First-principles data

We ran r²SCAN on GaAlAs2:Cd (P-4m2, [Cd] = 6.8×10²⁰ cm⁻³, 6.25% of Al sites) (ordered-alloy model without spin-orbit coupling, periodic arrangement of neutral dopant atoms, undoped bulk r2SCAN cell dimensions) (remark: not checked against measurements) and found that its ratio of doped to pristine band group velocity at the Fermi level, with supercell folding corrected for is 0.95, its Bloch spectral weight of the unfolded band at the Fermi level EF is 82 %, its projection of the band onto Cd atoms at the Fermi surface is 4.5 % and its projected weight of the undoped band on the atom to be replaced, at the Fermi surface is 0.5 %.
When bulk Ge (Fd-3m) containing Be_Ge defects at a site fraction of 0.781% (3.4×10²⁰ cm⁻³) (periodic dopants in charge state q = 0, undoped lattice parameters from r2SCAN, w/o SOC, CB edge taken as Ec(L)) is calculated with TASK on r2SCAN geometries (remark: not checked against measurements), the ratio of doped to pristine band group velocity at the Fermi level, with supercell folding corrected for is 0.99, the Bloch spectral weight of the unfolded band at the Fermi level EF is 88 %, the projection of the band onto Be atoms at the Fermi surface is 1.7 % and the projected weight of the undoped band on the atom to be replaced, at the Fermi surface is 0.8 %.
We ran TASK on r2SCAN+rVV10 geometries on γ-InSe (R3m) with P on 2% of the Se sites (3.4×10²⁰ cm⁻³) (bulk layered crystal, periodic array of neutral dopants, site beside 3 In (in its layer's lower half, along z), at the undoped r2SCAN+rVV10 lattice, site symmetry 3m, no spin-orbit coupling) (remark: not checked against measurements; another form is close in energy, and other methods may prefer it; the mass is rough, as the band is strongly mixed) and found that its ratio of doped to pristine band group velocity at the Fermi level, with supercell folding corrected for is 0.96.
When In2O3:Sb (Ia-3, [Sb] = 4.8×10²⁰ cm⁻³, 1.56% of In sites) (dopants: neutral and periodic, site neighbors: 6 O, lattice: undoped r2SCAN, SOC: off) is calculated with r²SCAN (remark: not checked against measurements), the ratio of doped to pristine band group velocity at the Fermi level, with supercell folding corrected for is 1.02, the Bloch spectral weight of the unfolded band at the Fermi level EF is 93 %, the projection of the band onto Sb atoms at the Fermi surface is 2.5 % and the projected weight of the undoped band on the atom to be replaced, at the Fermi surface is 0.9 %.
When HfS2 (P-3m1) with V replacing 2.08% of the Hf atoms, i.e. 3.1×10²⁰ V atoms per cm³ (ordered uncharged dopants in a bulk layered crystal, r2SCAN+rVV10-optimized lattice of the undoped material, spin-orbit effects ignored) is calculated with TASK on r2SCAN+rVV10 geometries (remark: not checked against measurements), the conduction band velocity normalized to the undoped band's at the level one electron per dopant would reach (corrected for the dopant array's band folding) is 0.98, the unfolded conduction band (CB) weight at the Fermi level for an electron density equal to the dopant density is 88 %, the proportion of conduction-band wavefunction weight on V sites at EF assuming one electron per dopant is 2.0 % and the percentage contribution of the replaced atom to the undoped conduction band, at the level it would fill to if each dopant gave one electron is 1.7 %.
When F-doped MgZnO2 (Pmc2₁), 3.12% F_O, 1.3×10²¹ cm⁻³ (ordered alloy, periodic array of neutral dopants, site beside 2 Mg and 2 Zn, at the undoped r2SCAN lattice, site symmetry m, no spin-orbit coupling) is calculated with LAK on r2SCAN geometries (remark: not checked against measurements; another form is close in energy, and other methods may prefer it), the ratio of doped to pristine band group velocity at the Fermi level, with supercell folding corrected for is 0.98, the Bloch spectral weight of the unfolded band at the Fermi level EF is 96 %, the projection of the band onto F atoms at the Fermi surface is 1.6 % and the projected weight of the undoped band on the atom to be replaced, at the Fermi surface is 2.0 %.
We ran LAK on r2SCAN geometries on InGaZnO4 (space group R3m) with 6.25% B substitution on the In sublattice (7.7×10²⁰ cm⁻³) (Ga–Zn layer-segregated crystal, periodically repeated neutral dopant, fixed undoped r2SCAN cell, 3m-symmetric site, no spin–orbit coupling) (remark: not checked against measurements; another form is close in energy, and other methods may prefer it) and found that its conduction band velocity normalized to the undoped band's at the level one electron per dopant would reach (corrected for the dopant array's band folding) is 0.97, its unfolded conduction band (CB) weight at the Fermi level for an electron density equal to the dopant density is 95 %, its proportion of conduction-band wavefunction weight on B sites at EF assuming one electron per dopant is 0.4 % and its percentage contribution of the replaced atom to the undoped conduction band, at the level it would fill to if each dopant gave one electron is 1.8 %.
When GaAs:Sb (F-43m, N_Sb = 6.9×10²⁰ cm⁻³, 3.12% of As sites) (periodically repeated neutral dopants, lattice constants fixed at the undoped r2SCAN values, no SOC) is calculated with LAK on r2SCAN geometries (remark: not checked against measurements), the conduction band velocity normalized to the undoped band's at the level one electron per dopant would reach (corrected for the dopant array's band folding) is 1, the unfolded conduction band (CB) weight at the Fermi level for an electron density equal to the dopant density is 98 %, the proportion of conduction-band wavefunction weight on Sb sites at EF assuming one electron per dopant is 1.0 % and the percentage contribution of the replaced atom to the undoped conduction band, at the level it would fill to if each dopant gave one electron is 1.2 %.
When hexagonal ZnO (P63mc) with V substituting for 6.25% of the Zn atoms (2.6×10²¹ cm⁻³) (periodically repeated neutral dopants, lattice constants fixed at the undoped r2SCAN values, no SOC) is calculated with r²SCAN (remark: not checked against measurements), the ratio of doped to pristine band group velocity at the Fermi level, with supercell folding corrected for is 0.91, the Bloch spectral weight of the unfolded band at the Fermi level EF is 84 %, the projection of the band onto V atoms at the Fermi surface is 12 % and the projected weight of the undoped band on the atom to be replaced, at the Fermi surface is 2.6 %.
We ran LAK on r2SCAN geometries on Nb-doped MgZnO2 (Pmc2₁), 6.25% Nb_Mg, 1.3×10²¹ cm⁻³ (ordered-alloy model without spin-orbit coupling, periodic arrangement of neutral dopant atoms, undoped bulk r2SCAN cell dimensions) (remark: not checked against measurements) and found that its ratio of doped to pristine band group velocity at the Fermi level, with supercell folding corrected for is 0.98, its Bloch spectral weight of the unfolded band at the Fermi level EF is 96 %, its projection of the band onto Nb atoms at the Fermi surface is 2.4 % and its projected weight of the undoped band on the atom to be replaced, at the Fermi surface is 0.6 %.
We ran TASK on r2SCAN geometries on BP:Se (F-43m, N_Se = 6.7×10²⁰ cm⁻³, 1.56% of P sites) (periodically repeated neutral dopants, lattice constants fixed at the undoped r2SCAN values, no SOC) (remark: not checked against measurements) and found that its ratio of doped to pristine band group velocity at the Fermi level, with supercell folding corrected for is 0.98, its Bloch spectral weight of the unfolded band at the Fermi level EF is 95 %, its projection of the band onto Se atoms at the Fermi surface is 2.5 % and its projected weight of the undoped band on the atom to be replaced, at the Fermi surface is 1.0 %.
We ran HSE06 on r2SCAN geometries on Si3Ge:Pb (P-4m2, [Pb] = 3.8×10²⁰ cm⁻³, 1.04% of Si sites) (chemically ordered alloy, supercell of neutral dopants, mm2 dopant site with 2 Si and 2 Ge nearest neighbors, lattice constants from undoped r2SCAN, SOC not included) (remark: not checked against measurements; another form is close in energy, and other methods may prefer it) and found that its conduction band velocity normalized to the undoped band's at the level one electron per dopant would reach (corrected for the dopant array's band folding) is 0.99, its unfolded conduction band (CB) weight at the Fermi level for an electron density equal to the dopant density is 98 %, its proportion of conduction-band wavefunction weight on Pb sites at EF assuming one electron per dopant is 0.8 % and its percentage contribution of the replaced atom to the undoped conduction band, at the level it would fill to if each dopant gave one electron is 0.7 %.